Calculated properties

BaSrPt<sub>2</sub>Pb<sub>6</sub> (#38) was studied in HSEsol, where its theoretical energy band gap equals 0.00 eV.
MnCo<sub>3</sub>Al<sub>2</sub>Ga<sub>2</sub> (#123) (P4/mmm-type order, 17% pairs of dissimilar atoms) was studied in PBEsol+DMFT, where its theoretical energy band gap equals 0.00 eV.
Sr<sub>6</sub>AlGaO<sub>2</sub> (#139) was studied in DFT-HSE06, where its theoretical energy band gap equals 0.00 eV.
As measured, CdO (Fm-3m) has an optical gap of 2.29 eV (polycrystal, direct, Burstein-shifted, electron concentration 0.9 to 1.6e20 cm-3, photocurrent quantum yield spectra). Within revTPSS, CdO (#160) is found to have a theoretical energy band gap of 0.00 eV.
CrFe<sub>5</sub>Al<sub>2</sub> (#139) (uniaxial [001] strain of -1.2%) was studied in DFT-PBEsol, where its theoretical energy band gap equals 0.00 eV.
Within OFR2, B19 TiAu (#51) (5 GPa) is found to have a theoretical energy band gap of 0.00 eV.
Within B1WC, CaCu<sub>2</sub>SiSe<sub>3</sub>Te (#8) (Cm-type order, 54% pairs of dissimilar atoms) is found to have a theoretical energy band gap of 2.27 eV.
CsUTiTe5 (Pmma) was studied in BEEF-vdW, where its theoretical energy band gap equals 0.00 eV.
Within HSE12, Li2CdSiS2Se2 (Cc) (-0.75% biaxial strain in the (001) plane) is found to have a theoretical energy band gap of 3.45 eV.
ZrTeS<sub>4</sub> (#10) was studied in HSE06+D3(BJ), where its theoretical energy band gap equals 1.49 eV.
Within DFT-r2SCAN, LiMoPO (#51) (using the LiMnPO cell parameters) is found to have a theoretical energy band gap of 0.00 eV.
CdHgZn<sub>2</sub>Te<sub>4</sub> (#6) (ε<sub>biax</sub> = +2.4% in the (001) plane, all other strains zero) was studied in TASK, where its theoretical energy band gap equals 1.12 eV.